DFT results

r2SCAN gives Bi2MoO6 [Cmce] an energy above hull of 59 meV/atom, a cohesive energy of 4.71 eV/atom, a density of 8.41 g/cm³ and a formation energy with spin-orbit coupling of -1.579 eV/atom. Experiment gives Bi2MoO6 (koechlinite, Pca21) a density of 8.281 g/cm³ (X-ray density).

r2SCAN with HSE06 band edges gives Mg vacancy in Mg2HgZnS4 [I-42m] (in the growth that favours it most) (remark: further charges may be stable) a formation energy with Fermi level at valence band top (charge +4) of -0.12 eV, a formation energy with Fermi level at valence band top (charge +3) of 0.24 eV, a formation energy with Fermi level at valence band top (charge +2) of 0.40 eV, a formation energy with Fermi level at valence band top (charge +1) of 1.58 eV, a formation energy with Fermi level at valence band top (charge 0) of 2.28 eV and a formation energy with Fermi level at valence band top (charge -1) of 3.48 eV.

r2SCAN+rVV10 with HSE06 band edges predicts that a fluorine-for-selenium substitution (F_Se) in tetragonal Ga2SbSe4 [P4/nnc] (defect formation energy minimized over growth conditions) has a formation energy with Fermi level at valence band top (charge +1) of 0.04 eV and a formation energy with Fermi level at valence band top (charge -1) of 3.15 eV.

r2SCAN+rVV10 gives tetragonal PdBi2 [I4/mmm] a calculated layer band gap of 0.00 eV.

r2SCAN gives the (10-11) facet of rhombohedral Sr3GeN3 [R-3] (top layer Sr, then N, from the bulk band edges) an electron affinity of 1.8 eV.

r2SCAN+rVV10 gives the (1110) facet of tetragonal ordered CdTe0.2S0.8 [I-4m2] (top layer Cd5TeS4, then Cd5TeS4, from the bulk band edges) an electron affinity of 4.8 eV.

r2SCAN+rVV10 gives trigonal TlPbAsF6 [P3] an exfoliation energy without relaxing the layer of 104.2 meV/Å², a layer spacing in the crystal of 3.90 Å and a shortest contact between layers of 2.47 Å.

r2SCAN+rVV10 gives the (001) facet of triclinic SnP2O3Cl8 [P-1] (top layer a half layer of Cl, then a half layer of Cl and P) a tensile surface stress averaged over directions of 0.0 N/m.